optPBE-vdW predicts that BaYb₂NiO₅ (No. 71) (remark: 4f moments left out) has an electronic DOS in a window of about ±0.2 eV centered on the Fermi energy of 0.326 states/eV per atom, a spin polarization around the Fermi energy of -56.22 % and a largest on-site spin moment of 1.096 μB.
DFT-HSE06 gives the (001) surface plane of Au₃CuIn (No. 59) (slab thickness = 15.6 Å) an electronic DOS in a window of about ±0.2 eV centered on the Fermi energy of 0.346 states/eV per atom.
DFT-HSE06 predicts that the (100) surface of Hf2Rh2In (P4/mbm) (7.5 Å film) (remark: doubtful) has an electronic DOS in a window of about ±0.2 eV centered on the Fermi energy of 0.567 states/eV per atom.
DFT-HSE06 predicts that the (11-20) surface plane of Ta₂AlC MAX phase (No. 194) (slab thickness = 4.6 Å) (remark: doubtful) has an electronic DOS in a window of about ±0.2 eV centered on the Fermi energy of 0.310 states/eV per atom.
DFT (LDA) gives the (10-10) surface of Hf2As (P-62m) (18.7 Å film) an electronic DOS in a window of about ±0.2 eV centered on the Fermi energy of 0.656 states/eV per atom.
r²SCAN+D3(BJ)-ATM predicts that the (010) surface plane of Y₆GaTe₅ (No. 12) (slab thickness = 19.2 Å) has an electronic DOS in a window of about ±0.2 eV centered on the Fermi energy of 0.515 states/eV per atom.
r²SCAN+rVV10 predicts that the (100) surface plane of Ru₂Ni₃Al₅ (No. 65) (slab thickness = 6.1 Å) has an electronic DOS in a window of about ±0.2 eV centered on the Fermi energy of 0.660 states/eV per atom.
OFR2 predicts that Pd₃Te₂ (No. 63) has an electronic DOS in a window of about ±0.2 eV centered on the Fermi energy of 0.610 states/eV per atom.
r²SCAN+rVV10 gives a two-dimensional crystal of In₂Sb₂S₃Te₃ (No. 6) (2-layer-thick film) an electronic DOS in a window of about ±0.2 eV centered on the Fermi energy of 0.179 states/eV per atom.
DFT-PBEsol predicts that a (10-10) film of Y3PtZn3Si2 (about 12 Å thick (on the ordered crystal's own axes), with Lu for the outermost Y) has an electronic DOS in a window of about ±0.2 eV centered on the Fermi energy of 0.469 states/eV per atom.
DFT (LDA) predicts that the (100) surface of RuIr4 (I4/m) (6.0 Å film) has an electronic DOS in a window of about ±0.2 eV centered on the Fermi energy of 1.426 states/eV per atom.
WC predicts that the (10-10) surface plane of RuIr (No. 164) (slab thickness = 9.4 Å) has an electronic DOS in a window of about ±0.2 eV centered on the Fermi energy of 1.360 states/eV per atom.